Relaxed structures from a DFT study of the etch step (*NH)(*O)SiF2 + HF(g) + NH3(g) → (*NH)SiF3 + *OH + NH3(g) (HF breaking the Si-O back bond, with NH3 as the proton's relay; once the site has reacted with 1 HF) on amorphous Si2N2O with 1.7 NH2, 3.4 OH and 3.4 NH per nm²

They can include metastable forms, forms that only their symmetry keeps from distorting, and reference structures, such as a clean host or a free molecule. Many lattices were held, and may come from another functional. Learned potentials proposed many of the starting structures, and made any amorphous part.

A slab (3 F, 25 H, 38 N, 17 O and 35 Si atoms), relaxed in r2SCAN+rVV10 with the first 43 atoms held:
118
Lattice="10.922 0 0 0.0679 10.7905 0 0 0 27.5" pbc="T T F"
H 0.708 9.594 6
H 10.115 7.177 6.79
N 0.896 10.101 6.853
H 7.609 5.787 6.981
H 4.85 7.588 7.139
H 3.106 3.447 7.18
H 0.412 4.178 7.151
H 6.426 8.573 7.28
H 3.903 5.499 7.486
H 7.761 3.693 7.649
O 9.733 1.228 7.785
H 4.053 0.94 7.923
N 7.094 8.241 7.956
Si 10.594 10.637 7.956
N 2.712 3.195 8.079
Si 4.576 6.609 8.206
Si 7.427 6.565 8.23
Si 10.137 7.73 8.165
N 9.49 9.339 8.226
N 7.232 0.273 8.261
Si 1.631 9.395 8.302
H 3.095 9.39 8.338
N 7.762 3.069 8.437
Si 1.142 3.917 8.402
H 6.286 0.528 8.525
Si 8.35 1.501 8.583
N 0.922 7.84 8.628
Si 3.59 1.934 8.909
Si 7.85 9.495 8.861
N 6.018 6.035 9.082
N 8.939 6.819 9.06
N 0.775 10.541 9.269
N 3.588 7.161 9.469
O 0.424 2.97 9.571
N 1.164 5.246 9.554
Si 1.85 6.815 9.665
O 4.874 2.335 9.835
O 2.588 1.441 10.069
Si 8.107 3.356 10.133
N 8.503 1.684 10.305
N 9.365 4.446 10.44
Si 9.002 6.091 10.548
Si 0.161 4.258 10.594
Si 1.462 0.431 10.612
N 7.657 9.666 10.613
Si 6.161 5.462 10.72
N 6.689 3.83 10.951
Si 3.85 7.193 11.183
Si 7.777 0.541 11.263
Si 5.578 2.559 11.278
O 10.331 6.607 11.303
O 2.439 10.004 11.267
N 7.508 6.33 11.36
N 2.115 7.225 11.363
O 4.796 5.895 11.49
N 0.437 1.021 11.891
N 6.28 1.115 11.969
Si 1.797 8.754 12.079
N 0.132 9.08 12.103
O 4.572 3.324 12.248
O 4.392 8.381 12.157
N 0.393 4.021 12.344
Si 7.953 9.226 12.325
N 8.808 10.732 12.543
Si 10.403 7.618 12.587
Si 10.474 10.596 12.701
Si 0.813 2.412 12.867
Si 7.946 6.44 13.006
N 8.801 7.922 12.973
H 2.69 5.352 13.13
N 2.426 2.269 13.318
Si 5.894 0.21 13.448
N 6.618 9.37 13.411
Si 3.66 3.41 13.556
Si 10.636 5.036 13.741
N 8.887 5.169 13.701
N 0.334 6.691 13.738
N 2.31 8.627 13.727
Si 3.97 9.012 13.669
N 4.273 10.728 13.73
O 3.248 4.959 13.819
O 10.878 2.125 14.247
N 6.812 6.504 14.265
O 10.727 10.445 14.333
Si 3.229 1.19 14.415
O 6.535 1.021 14.73
Si 6.435 8.144 14.7
N 4.341 2.504 14.849
O 6.767 3.734 14.801
Si 1.39 7.603 14.785
Si 7.629 5.104 14.964
N 4.776 8.305 14.988
Si 0.333 0.876 15.233
N 0.276 4.496 15.258
Si 5.978 2.427 15.368
H 2.783 5.831 15.375
N 2.014 0.683 15.508
H 4.259 7.589 15.489
H 10.893 3.615 15.631
H 10.809 9.027 15.579
N 2.378 6.657 15.821
O 0.541 8.406 15.929
H 0.224 5.214 15.969
O 7.406 8.467 15.983
H 2.301 10.753 16.19
H 7.362 9.371 16.31
N 8.002 5.325 16.592
H 9.545 1.016 16.656
O 10.507 0.999 16.664
H 8.369 6.215 16.9
N 6.31 2.347 17.04
H 8.31 4.559 17.172
Si 2.243 6.62 17.493
H 5.954 1.557 17.56
H 6.147 3.192 17.573
F 0.832 6.145 18.023
F 3.296 5.592 18.063
F 2.536 8.015 18.157

A slab (3 F, 25 H, 38 N, 17 O and 35 Si atoms), relaxed in r2SCAN+rVV10 with the first 43 atoms held:
118
Lattice="10.922 0 0 0.0679 10.7905 0 0 0 27.5" pbc="T T F"
H 0.708 9.594 6
H 10.115 7.177 6.79
N 0.896 10.101 6.853
H 7.609 5.787 6.981
H 4.85 7.588 7.139
H 3.106 3.447 7.18
H 0.412 4.178 7.151
H 6.426 8.573 7.28
H 3.903 5.499 7.486
H 7.761 3.693 7.649
O 9.733 1.228 7.785
H 4.053 0.94 7.923
N 7.094 8.241 7.956
Si 10.594 10.637 7.956
N 2.712 3.195 8.079
Si 4.576 6.609 8.206
Si 7.427 6.565 8.23
Si 10.137 7.73 8.165
N 9.49 9.339 8.226
N 7.232 0.273 8.261
Si 1.631 9.395 8.302
H 3.095 9.39 8.338
N 7.762 3.069 8.437
Si 1.142 3.917 8.402
H 6.286 0.528 8.525
Si 8.35 1.501 8.583
N 0.922 7.84 8.628
Si 3.59 1.934 8.909
Si 7.85 9.495 8.861
N 6.018 6.035 9.082
N 8.939 6.819 9.06
N 0.775 10.541 9.269
N 3.588 7.161 9.469
O 0.424 2.97 9.571
N 1.164 5.246 9.554
Si 1.85 6.815 9.665
O 4.874 2.335 9.835
O 2.588 1.441 10.069
Si 8.107 3.356 10.133
N 8.503 1.684 10.305
N 9.365 4.446 10.44
Si 9.002 6.091 10.548
Si 0.161 4.258 10.594
Si 1.461 0.435 10.62
N 7.657 9.665 10.609
Si 6.158 5.456 10.715
N 6.692 3.827 10.95
Si 3.829 7.162 11.194
Si 7.772 0.542 11.257
Si 5.576 2.556 11.282
O 10.331 6.621 11.287
N 2.094 7.245 11.348
O 2.438 10.025 11.303
N 7.507 6.325 11.355
O 4.798 5.882 11.482
N 0.449 1.042 11.92
N 6.273 1.104 11.962
Si 1.804 8.755 12.094
N 0.139 9.108 12.126
O 4.38 8.363 12.154
O 4.591 3.316 12.267
Si 7.954 9.228 12.312
N 0.39 4.019 12.36
N 8.808 10.734 12.534
Si 10.394 7.645 12.558
Si 10.469 10.619 12.716
Si 0.856 2.423 12.893
Si 7.946 6.441 12.996
N 8.796 7.924 12.961
N 2.465 2.3 13.353
N 6.627 9.361 13.403
Si 5.914 0.201 13.452
Si 3.717 3.44 13.601
Si 10.637 5.077 13.675
N 8.896 5.167 13.684
N 0.3 6.707 13.701
N 2.315 8.587 13.748
Si 3.974 8.974 13.672
O 3.434 5 13.8
N 4.302 10.685 13.774
O 0.04 2.175 14.319
N 6.818 6.486 14.26
Si 3.264 1.18 14.423
O 10.691 10.498 14.356
H 3.012 5.415 14.593
O 6.607 1.009 14.706
Si 6.454 8.136 14.683
O 6.788 3.69 14.762
Si 1.354 7.55 14.771
N 4.381 2.462 14.866
Si 7.627 5.063 14.926
N 4.768 8.185 14.964
H 4.415 7.245 15.117
Si 0.371 0.879 15.265
Si 6.003 2.384 15.371
H 0.074 3.624 15.447
N 0.122 4.639 15.361
N 2.049 0.612 15.484
H 10.873 9.085 15.491
N 2.216 6.402 15.738
H 10.206 4.962 15.875
O 0.533 8.416 15.886
O 7.407 8.499 15.962
H 2.32 10.558 16.011
H 7.625 9.43 16.074
H 2.903 6.877 16.323
F 2.048 3.575 16.463
N 8.19 5.208 16.514
O 10.487 0.968 16.668
Si 1.606 5.103 16.735
H 8.35 6.125 16.912
N 6.217 2.335 17.058
H 7.86 4.544 17.204
H 0.079 1.206 17.444
H 6.826 1.652 17.482
H 5.439 2.561 17.66
F 0.37 5.281 17.74
F 2.755 5.332 17.875

A slab (3 F, 28 H, 39 N, 17 O and 35 Si atoms), relaxed in r2SCAN+rVV10 with the first 43 atoms held:
122
Lattice="10.922 0 0 0.0679 10.7905 0 0 0 27.5" pbc="T T F"
H 0.708 9.594 6
H 10.115 7.177 6.79
N 0.896 10.101 6.853
H 7.609 5.787 6.981
H 4.85 7.588 7.139
H 3.106 3.447 7.18
H 0.412 4.178 7.151
H 6.426 8.573 7.28
H 3.903 5.499 7.486
H 7.761 3.693 7.649
O 9.733 1.228 7.785
H 4.053 0.94 7.923
N 7.094 8.241 7.956
Si 10.594 10.637 7.956
N 2.712 3.195 8.079
Si 4.576 6.609 8.206
Si 7.427 6.565 8.23
Si 10.137 7.73 8.165
N 9.49 9.339 8.226
N 7.232 0.273 8.261
Si 1.631 9.395 8.302
H 3.095 9.39 8.338
N 7.762 3.069 8.437
Si 1.142 3.917 8.402
H 6.286 0.528 8.525
Si 8.35 1.501 8.583
N 0.922 7.84 8.628
Si 3.59 1.934 8.909
Si 7.85 9.495 8.861
N 6.018 6.035 9.082
N 8.939 6.819 9.06
N 0.775 10.541 9.269
N 3.588 7.161 9.469
O 0.424 2.97 9.571
N 1.164 5.246 9.554
Si 1.85 6.815 9.665
O 4.874 2.335 9.835
O 2.588 1.441 10.069
Si 8.107 3.356 10.133
N 8.503 1.684 10.305
N 9.365 4.446 10.44
Si 9.002 6.091 10.548
Si 0.161 4.258 10.594
Si 1.459 0.434 10.614
N 7.648 9.658 10.601
Si 6.157 5.462 10.718
N 6.689 3.83 10.953
Si 7.768 0.537 11.249
Si 3.829 7.162 11.191
Si 5.571 2.567 11.28
O 10.318 6.598 11.332
O 2.438 10.016 11.286
N 7.508 6.325 11.357
N 2.099 7.238 11.353
O 4.788 5.873 11.49
N 0.431 1.033 11.887
N 6.264 1.109 11.95
Si 1.789 8.757 12.082
N 0.124 9.083 12.087
O 4.398 8.339 12.167
O 4.588 3.362 12.272
N 0.389 4.014 12.348
Si 7.961 9.213 12.297
N 8.799 10.723 12.521
Si 10.403 7.63 12.604
Si 10.466 10.603 12.689
Si 0.816 2.408 12.882
Si 7.952 6.422 13.001
N 8.793 7.916 12.987
N 2.443 2.253 13.315
Si 5.913 0.183 13.422
N 6.621 9.341 13.373
Si 3.694 3.356 13.588
Si 10.664 5.046 13.725
N 8.9 5.164 13.717
N 2.314 8.62 13.732
Si 3.971 8.985 13.657
N 4.297 10.688 13.727
N 0.317 6.715 13.769
O 3.34 4.84 14.136
N 6.795 6.465 14.239
O 10.911 2.127 14.284
O 10.712 10.451 14.295
Si 3.223 1.13 14.4
O 6.614 0.989 14.674
Si 6.464 8.123 14.657
N 4.371 2.4 14.844
Si 1.385 7.607 14.808
O 6.789 3.679 14.884
Si 7.641 5.067 14.958
N 4.805 8.309 15.002
Si 0.339 0.826 15.225
N 0.35 4.529 15.234
Si 5.988 2.334 15.35
N 2.023 0.624 15.481
H 4.297 7.557 15.46
H 0.097 3.622 15.59
Si 3.219 5.207 15.706
N 2.443 6.682 15.832
H 8.212 8.913 15.823
H 0.196 5.229 15.95
O 0.501 8.392 15.93
O 7.329 8.56 15.988
H 2.278 10.677 16.179
F 4.705 5.381 16.294
H 4.941 9.561 16.439
O 10.48 0.95 16.647
N 8.167 5.26 16.555
H 1.071 8.841 16.603
F 2.684 4.082 16.685
H 2.388 7.069 16.772
H 8.479 6.175 16.851
N 6.035 2.051 17.055
H 4.991 0.255 17.266
H 7.652 4.799 17.29
N 4.756 10.058 17.337
H 0.093 0.724 17.413
H 6.952 1.867 17.447
F 2.315 9.517 17.473
H 3.68 9.896 17.517
H 5.563 2.751 17.618
H 5.321 9.605 18.049

A slab (2 F, 24 H, 38 N, 17 O and 35 Si atoms), relaxed in r2SCAN+rVV10 with the first 43 atoms held:
116
Lattice="10.922 0 0 0.0679 10.7905 0 0 0 27.5" pbc="T T F"
H 0.708 9.594 6
H 10.115 7.177 6.79
N 0.896 10.101 6.853
H 7.609 5.787 6.981
H 4.85 7.588 7.139
H 3.106 3.447 7.18
H 0.412 4.178 7.151
H 6.426 8.573 7.28
H 3.903 5.499 7.486
H 7.761 3.693 7.649
O 9.733 1.228 7.785
H 4.053 0.94 7.923
N 7.094 8.241 7.956
Si 10.594 10.637 7.956
N 2.712 3.195 8.079
Si 4.576 6.609 8.206
Si 7.427 6.565 8.23
Si 10.137 7.73 8.165
N 9.49 9.339 8.226
N 7.232 0.273 8.261
Si 1.631 9.395 8.302
H 3.095 9.39 8.338
N 7.762 3.069 8.437
Si 1.142 3.917 8.402
H 6.286 0.528 8.525
Si 8.35 1.501 8.583
N 0.922 7.84 8.628
Si 3.59 1.934 8.909
Si 7.85 9.495 8.861
N 6.018 6.035 9.082
N 8.939 6.819 9.06
N 0.775 10.541 9.269
N 3.588 7.161 9.469
O 0.424 2.97 9.571
N 1.164 5.246 9.554
Si 1.85 6.815 9.665
O 4.874 2.335 9.835
O 2.588 1.441 10.069
Si 8.107 3.356 10.133
N 8.503 1.684 10.305
N 9.365 4.446 10.44
Si 9.002 6.091 10.548
Si 0.161 4.258 10.594
Si 1.464 0.43 10.613
N 7.653 9.667 10.608
Si 6.16 5.464 10.72
N 6.69 3.832 10.951
Si 3.835 7.164 11.188
Si 7.772 0.544 11.26
Si 5.571 2.571 11.284
O 10.334 6.604 11.3
O 2.447 10.012 11.273
N 7.508 6.331 11.357
N 2.103 7.237 11.351
O 4.791 5.876 11.492
N 0.45 1.021 11.908
N 6.277 1.124 11.974
Si 1.806 8.757 12.076
N 0.14 9.087 12.109
O 4.403 8.349 12.15
O 4.575 3.371 12.259
N 0.393 4.005 12.342
Si 7.961 9.217 12.309
N 8.807 10.728 12.534
Si 10.412 7.621 12.578
Si 10.471 10.598 12.703
Si 0.837 2.411 12.879
Si 7.956 6.435 13.001
N 8.81 7.918 12.965
N 2.454 2.269 13.338
Si 5.917 0.186 13.442
N 6.626 9.344 13.393
Si 3.714 3.369 13.598
Si 10.652 5.04 13.708
N 8.901 5.165 13.688
N 0.333 6.697 13.732
N 2.329 8.616 13.723
Si 3.993 8.981 13.654
N 4.296 10.693 13.7
O 3.347 4.853 14.145
O 10.93 2.12 14.281
N 6.815 6.477 14.251
O 10.698 10.443 14.341
Si 3.258 1.138 14.394
O 6.609 0.962 14.723
O 6.769 3.681 14.726
Si 6.461 8.122 14.688
N 4.399 2.402 14.84
Si 1.404 7.586 14.767
Si 7.629 5.051 14.927
N 4.804 8.306 14.986
Si 0.357 0.843 15.232
N 0.311 4.522 15.231
Si 6.032 2.362 15.347
N 2.044 0.606 15.476
H 10.822 9.013 15.537
H 10.917 3.634 15.583
H 4.294 7.652 15.564
Si 3.218 5.22 15.713
H 0.126 5.233 15.93
N 2.384 6.67 15.852
O 0.566 8.416 15.91
O 7.448 8.464 15.954
H 2.304 10.547 16.001
H 7.61 9.403 16.099
F 4.693 5.413 16.301
N 8.106 5.173 16.538
O 10.488 0.913 16.649
F 2.679 4.091 16.686
H 2.177 6.958 16.803
N 6.302 2.333 17.033
H 8.265 6.081 16.95
H 7.782 4.479 17.196
H 0.087 1.173 17.412
H 6.522 1.447 17.465
H 5.665 2.858 17.616

A slab (3 F, 28 H, 39 N, 17 O and 35 Si atoms), relaxed in r2SCAN+rVV10 with the first 43 atoms held:
122
Lattice="10.922 0 0 0.0679 10.7905 0 0 0 27.5" pbc="T T F"
H 0.708 9.594 6
H 10.115 7.177 6.79
N 0.896 10.101 6.853
H 7.609 5.787 6.981
H 4.85 7.588 7.139
H 3.106 3.447 7.18
H 0.412 4.178 7.151
H 6.426 8.573 7.28
H 3.903 5.499 7.486
H 7.761 3.693 7.649
O 9.733 1.228 7.785
H 4.053 0.94 7.923
N 7.094 8.241 7.956
Si 10.594 10.637 7.956
N 2.712 3.195 8.079
Si 4.576 6.609 8.206
Si 7.427 6.565 8.23
Si 10.137 7.73 8.165
N 9.49 9.339 8.226
N 7.232 0.273 8.261
Si 1.631 9.395 8.302
H 3.095 9.39 8.338
N 7.762 3.069 8.437
Si 1.142 3.917 8.402
H 6.286 0.528 8.525
Si 8.35 1.501 8.583
N 0.922 7.84 8.628
Si 3.59 1.934 8.909
Si 7.85 9.495 8.861
N 6.018 6.035 9.082
N 8.939 6.819 9.06
N 0.775 10.541 9.269
N 3.588 7.161 9.469
O 0.424 2.97 9.571
N 1.164 5.246 9.554
Si 1.85 6.815 9.665
O 4.874 2.335 9.835
O 2.588 1.441 10.069
Si 8.107 3.356 10.133
N 8.503 1.684 10.305
N 9.365 4.446 10.44
Si 9.002 6.091 10.548
Si 0.161 4.258 10.594
Si 1.457 0.44 10.611
N 7.649 9.659 10.609
Si 6.154 5.461 10.716
N 6.689 3.829 10.954
Si 3.831 7.172 11.189
Si 7.769 0.537 11.253
Si 5.575 2.561 11.28
N 7.505 6.326 11.345
O 10.32 6.585 11.339
O 2.434 10.018 11.274
N 2.099 7.236 11.352
O 4.789 5.882 11.492
N 0.435 1.042 11.888
N 6.27 1.11 11.96
N 0.11 9.078 12.046
O 4.391 8.369 12.144
Si 1.777 8.759 12.061
O 4.588 3.356 12.268
Si 7.955 9.219 12.32
N 0.382 4.017 12.36
N 8.799 10.73 12.531
Si 10.397 7.633 12.598
Si 10.47 10.597 12.666
Si 0.812 2.413 12.897
Si 7.943 6.425 12.983
N 8.789 7.912 12.978
N 2.439 2.282 13.34
Si 5.91 0.187 13.438
N 6.624 9.341 13.413
Si 3.707 3.367 13.589
Si 3.953 9.013 13.636
Si 10.652 5.06 13.737
N 8.894 5.16 13.691
N 2.295 8.648 13.71
N 4.285 10.719 13.706
N 0.309 6.732 13.783
O 3.402 4.872 14.122
N 6.776 6.445 14.21
O 10.929 2.11 14.313
O 10.759 10.416 14.257
Si 3.223 1.148 14.414
O 6.613 1.002 14.688
Si 6.412 8.087 14.668
Si 1.39 7.638 14.797
N 4.375 2.417 14.855
O 6.784 3.703 14.915
Si 7.653 5.082 14.933
N 4.77 8.312 14.945
Si 0.347 0.778 15.224
N 0.174 4.556 15.302
Si 5.988 2.347 15.362
N 2.031 0.642 15.513
H 0.287 3.6 15.582
H 4.222 7.771 15.597
Si 3.329 5.282 15.678
N 2.418 6.672 15.817
H 0.699 5.205 15.867
O 0.561 8.449 15.951
O 7.233 8.406 16.065
H 2.347 10.685 16.176
F 4.786 5.493 16.3
H 7.81 7.672 16.344
N 8.249 5.477 16.49
H 9.725 0.162 16.627
O 10.459 0.786 16.635
F 2.764 4.135 16.622
H 9.248 5.296 16.573
H 1.188 8.846 16.59
H 2.463 7.139 16.722
N 6.034 2.08 17.072
H 5.824 9.394 17.067
F 2.823 9.253 17.196
H 5.281 0.183 17.336
H 7.76 5.113 17.297
H 4.086 9.663 17.372
H 6.958 2.036 17.488
H 5.469 2.734 17.604
N 5.157 9.985 17.582
H 5.338 9.879 18.575

A slab (2 F, 24 H, 38 N, 17 O and 35 Si atoms), relaxed in r2SCAN+rVV10 with the first 43 atoms held:
116
Lattice="10.922 0 0 0.0679 10.7905 0 0 0 27.5" pbc="T T F"
H 0.708 9.594 6
H 10.115 7.177 6.79
N 0.896 10.101 6.853
H 7.609 5.787 6.981
H 4.85 7.588 7.139
H 3.106 3.447 7.18
H 0.412 4.178 7.151
H 6.426 8.573 7.28
H 3.903 5.499 7.486
H 7.761 3.693 7.649
O 9.733 1.228 7.785
H 4.053 0.94 7.923
N 7.094 8.241 7.956
Si 10.594 10.637 7.956
N 2.712 3.195 8.079
Si 4.576 6.609 8.206
Si 7.427 6.565 8.23
Si 10.137 7.73 8.165
N 9.49 9.339 8.226
N 7.232 0.273 8.261
Si 1.631 9.395 8.302
H 3.095 9.39 8.338
N 7.762 3.069 8.437
Si 1.142 3.917 8.402
H 6.286 0.528 8.525
Si 8.35 1.501 8.583
N 0.922 7.84 8.628
Si 3.59 1.934 8.909
Si 7.85 9.495 8.861
N 6.018 6.035 9.082
N 8.939 6.819 9.06
N 0.775 10.541 9.269
N 3.588 7.161 9.469
O 0.424 2.97 9.571
N 1.164 5.246 9.554
Si 1.85 6.815 9.665
O 4.874 2.335 9.835
O 2.588 1.441 10.069
Si 8.107 3.356 10.133
N 8.503 1.684 10.305
N 9.365 4.446 10.44
Si 9.002 6.091 10.548
Si 0.161 4.258 10.594
Si 1.464 0.431 10.613
N 7.655 9.662 10.612
Si 6.157 5.46 10.717
N 6.689 3.829 10.953
Si 3.836 7.167 11.189
Si 7.774 0.538 11.257
Si 5.574 2.562 11.284
N 7.505 6.33 11.346
O 10.332 6.603 11.305
O 2.446 10.011 11.27
N 2.104 7.236 11.352
O 4.788 5.873 11.489
N 0.457 1.025 11.911
N 6.274 1.111 11.962
Si 1.802 8.756 12.072
N 0.136 9.084 12.108
O 4.404 8.353 12.152
O 4.587 3.355 12.275
N 0.389 4.012 12.346
Si 7.959 9.219 12.323
N 8.811 10.729 12.534
Si 10.407 7.62 12.582
Si 10.474 10.6 12.701
Si 0.836 2.419 12.884
Si 7.94 6.433 12.988
N 8.804 7.912 12.97
Si 5.917 0.191 13.445
N 2.45 2.291 13.364
N 6.63 9.346 13.416
Si 3.731 3.37 13.616
Si 10.645 5.042 13.723
N 8.892 5.16 13.68
N 0.332 6.697 13.739
N 2.327 8.624 13.719
Si 3.992 8.995 13.653
N 4.29 10.709 13.707
O 3.415 4.877 14.151
N 6.784 6.464 14.219
O 10.915 2.133 14.28
O 10.716 10.447 14.333
Si 3.248 1.148 14.42
O 6.623 1.005 14.685
Si 6.458 8.116 14.709
O 6.719 3.741 14.849
Si 1.402 7.602 14.763
N 4.394 2.406 14.871
Si 7.638 5.08 14.924
N 4.801 8.32 14.983
Si 0.341 0.858 15.242
N 0.181 4.55 15.284
Si 6.029 2.357 15.379
N 2.024 0.64 15.5
H 10.828 9.024 15.548
H 0.225 3.61 15.626
H 4.283 7.738 15.624
Si 3.313 5.276 15.709
N 2.38 6.668 15.845
H 0.67 5.212 15.863
O 0.565 8.415 15.914
O 7.388 8.436 16.011
H 2.297 10.669 16.139
F 4.759 5.503 16.337
H 7.83 7.648 16.367
H 9.249 5.285 16.535
N 8.239 5.4 16.49
F 2.727 4.143 16.65
H 9.571 0.909 16.686
O 10.533 0.962 16.682
H 2.193 6.972 16.796
N 6.353 2.198 17.045
H 7.814 4.904 17.263
H 6.323 1.26 17.42
H 5.914 2.839 17.691

A slab (3 F, 28 H, 39 N, 17 O and 35 Si atoms), relaxed in r2SCAN+rVV10 with the first 43 atoms held:
122
Lattice="10.922 0 0 0.0679 10.7905 0 0 0 27.5" pbc="T T F"
H 0.708 9.594 6
H 10.115 7.177 6.79
N 0.896 10.101 6.853
H 7.609 5.787 6.981
H 4.85 7.588 7.139
H 3.106 3.447 7.18
H 0.412 4.178 7.151
H 6.426 8.573 7.28
H 3.903 5.499 7.486
H 7.761 3.693 7.649
O 9.733 1.228 7.785
H 4.053 0.94 7.923
N 7.094 8.241 7.956
Si 10.594 10.637 7.956
N 2.712 3.195 8.079
Si 4.576 6.609 8.206
Si 7.427 6.565 8.23
Si 10.137 7.73 8.165
N 9.49 9.339 8.226
N 7.232 0.273 8.261
Si 1.631 9.395 8.302
H 3.095 9.39 8.338
N 7.762 3.069 8.437
Si 1.142 3.917 8.402
H 6.286 0.528 8.525
Si 8.35 1.501 8.583
N 0.922 7.84 8.628
Si 3.59 1.934 8.909
Si 7.85 9.495 8.861
N 6.018 6.035 9.082
N 8.939 6.819 9.06
N 0.775 10.541 9.269
N 3.588 7.161 9.469
O 0.424 2.97 9.571
N 1.164 5.246 9.554
Si 1.85 6.815 9.665
O 4.874 2.335 9.835
O 2.588 1.441 10.069
Si 8.107 3.356 10.133
N 8.503 1.684 10.305
N 9.365 4.446 10.44
Si 9.002 6.091 10.548
Si 0.161 4.258 10.594
Si 1.46 0.434 10.612
N 7.648 9.66 10.602
Si 6.157 5.462 10.719
N 6.689 3.83 10.954
Si 3.829 7.164 11.193
Si 7.765 0.54 11.252
Si 5.568 2.568 11.283
O 10.318 6.597 11.33
O 2.44 10.018 11.285
N 7.509 6.325 11.356
N 2.099 7.239 11.353
O 4.789 5.876 11.491
N 0.43 1.034 11.881
N 6.264 1.113 11.961
Si 1.79 8.759 12.081
N 0.123 9.082 12.076
O 4.391 8.341 12.173
O 4.582 3.362 12.273
N 0.391 4.013 12.345
Si 7.959 9.215 12.3
N 8.798 10.725 12.523
Si 10.404 7.63 12.599
Si 10.467 10.601 12.678
Si 0.815 2.407 12.878
Si 7.956 6.421 12.998
N 8.795 7.917 12.988
N 2.439 2.251 13.317
Si 5.909 0.185 13.434
N 6.619 9.342 13.374
Si 3.688 3.356 13.59
Si 10.671 5.044 13.722
N 8.907 5.163 13.717
N 2.306 8.63 13.735
Si 3.966 8.988 13.666
N 4.291 10.692 13.736
N 0.321 6.713 13.761
O 3.343 4.843 14.137
N 6.795 6.457 14.229
O 10.911 2.125 14.277
O 10.719 10.442 14.283
Si 3.212 1.131 14.411
O 6.606 0.989 14.696
Si 6.461 8.112 14.651
N 4.361 2.399 14.847
O 6.769 3.681 14.848
Si 1.379 7.609 14.805
Si 7.642 5.053 14.943
N 4.812 8.312 15.002
Si 0.333 0.82 15.22
N 0.358 4.527 15.229
Si 5.975 2.346 15.351
N 2.01 0.638 15.503
H 4.3 7.586 15.493
H 0.103 3.629 15.603
Si 3.228 5.227 15.704
N 2.437 6.692 15.829
H 8.285 8.662 15.816
H 0.272 5.238 15.944
O 0.456 8.377 15.913
O 7.34 8.544 15.977
H 2.271 10.676 16.182
F 4.715 5.416 16.288
N 8.173 5.194 16.547
H 5.1 9.61 16.483
H 9.573 0.567 16.604
O 10.476 0.895 16.645
H 1.022 8.812 16.591
F 2.707 4.095 16.681
H 2.478 7.164 16.732
H 8.667 6.033 16.818
N 6.002 2.128 17.066
H 5.007 0.282 17.326
H 7.527 4.922 17.274
F 2.493 9.306 17.322
N 4.835 10.069 17.37
H 6.909 2.074 17.514
H 3.744 9.806 17.466
H 5.429 2.799 17.568
H 5.383 9.641 18.109

A slab (2 F, 24 H, 38 N, 17 O and 35 Si atoms), relaxed in r2SCAN+rVV10 with the first 43 atoms held:
116
Lattice="10.922 0 0 0.0679 10.7905 0 0 0 27.5" pbc="T T F"
H 0.708 9.594 6
H 10.115 7.177 6.79
N 0.896 10.101 6.853
H 7.609 5.787 6.981
H 4.85 7.588 7.139
H 3.106 3.447 7.18
H 0.412 4.178 7.151
H 6.426 8.573 7.28
H 3.903 5.499 7.486
H 7.761 3.693 7.649
O 9.733 1.228 7.785
H 4.053 0.94 7.923
N 7.094 8.241 7.956
Si 10.594 10.637 7.956
N 2.712 3.195 8.079
Si 4.576 6.609 8.206
Si 7.427 6.565 8.23
Si 10.137 7.73 8.165
N 9.49 9.339 8.226
N 7.232 0.273 8.261
Si 1.631 9.395 8.302
H 3.095 9.39 8.338
N 7.762 3.069 8.437
Si 1.142 3.917 8.402
H 6.286 0.528 8.525
Si 8.35 1.501 8.583
N 0.922 7.84 8.628
Si 3.59 1.934 8.909
Si 7.85 9.495 8.861
N 6.018 6.035 9.082
N 8.939 6.819 9.06
N 0.775 10.541 9.269
N 3.588 7.161 9.469
O 0.424 2.97 9.571
N 1.164 5.246 9.554
Si 1.85 6.815 9.665
O 4.874 2.335 9.835
O 2.588 1.441 10.069
Si 8.107 3.356 10.133
N 8.503 1.684 10.305
N 9.365 4.446 10.44
Si 9.002 6.091 10.548
Si 0.161 4.258 10.594
Si 1.465 0.428 10.612
N 7.658 9.663 10.609
Si 6.16 5.465 10.721
N 6.69 3.832 10.953
Si 3.834 7.165 11.19
Si 7.772 0.541 11.26
Si 5.57 2.569 11.285
O 10.329 6.614 11.298
O 2.447 10.011 11.275
N 7.51 6.335 11.358
N 2.102 7.238 11.351
O 4.791 5.876 11.492
N 0.452 1.021 11.905
N 6.271 1.114 11.964
Si 1.809 8.756 12.081
N 0.142 9.088 12.126
O 4.399 8.347 12.16
O 4.579 3.367 12.268
N 0.398 4.008 12.337
Si 7.961 9.213 12.309
N 8.808 10.725 12.534
Si 10.415 7.618 12.584
Si 10.473 10.604 12.705
Si 0.843 2.415 12.87
Si 7.957 6.432 13.002
N 8.813 7.919 12.985
N 2.455 2.265 13.344
Si 5.913 0.181 13.439
N 6.625 9.337 13.389
Si 3.718 3.364 13.608
Si 10.653 5.031 13.711
N 8.9 5.16 13.691
N 0.339 6.684 13.726
N 2.329 8.61 13.728
Si 3.991 8.976 13.668
N 4.293 10.688 13.716
O 3.35 4.849 14.155
O 10.914 2.141 14.259
N 6.817 6.482 14.25
Si 3.254 1.137 14.412
O 10.698 10.471 14.351
O 6.621 0.973 14.693
Si 6.455 8.13 14.697
N 4.405 2.396 14.85
O 6.778 3.689 14.763
Si 1.401 7.577 14.766
Si 7.628 5.066 14.939
N 4.803 8.298 15.001
Si 0.348 0.892 15.244
N 0.319 4.524 15.233
Si 6.044 2.354 15.346
H 10.951 9.137 15.418
N 2.025 0.644 15.496
H 0.057 3.629 15.605
H 4.296 7.633 15.568
Si 3.21 5.216 15.724
H 8.28 8.727 15.827
H 0.148 5.235 15.935
N 2.37 6.666 15.859
O 0.524 8.427 15.863
O 7.355 8.533 16.011
H 2.297 10.688 16.154
F 4.683 5.426 16.313
N 8.095 5.234 16.549
O 10.538 1.021 16.682
H 9.577 1.076 16.683
F 2.673 4.084 16.688
H 2.19 6.977 16.809
N 6.385 2.262 17.019
H 8.158 6.145 16.978
H 7.942 4.488 17.209
H 6.286 1.35 17.444
H 5.953 2.957 17.614
